monoclinic La4Te2SeS [P2/m, no. 10], P dopant on a Se site (PSe), site fraction 1/4 | DFT (PBEsol) (remark: doubtful: the average over energy may be far from the value at the Fermi level itself, and can even change the other way) | mean density of states in a window of roughly ±0.4 eV centred on EF 0.506 states/eV per atom
hexagonal Ti2GaN [P6_3/mmc, no. 194], Pb dopant on a Ti site (PbTi), site fraction 1/16 | r2SCAN+SOC | mean density of states in a window of roughly ±0.4 eV centred on EF 0.431 states/eV per atom
orthorhombic Ti3Ir2Si3 [Cmcm, no. 63], Ag dopant on an Ir site (AgIr), site fraction 1/12 | hybrid DFT (HSE06) | mean density of states in a window of roughly ±0.4 eV centred on EF 0.445 states/eV per atom
hexagonal ZrCrAlC [P-6m2, no. 187] | DFT (PBEsol) | mean density of states in a window of roughly ±0.4 eV centred on EF 0.695 states/eV per atom | electron spin polarization in an energy window around EF 16.36 % | largest atomic spin magnetic moment 1.196 μ_B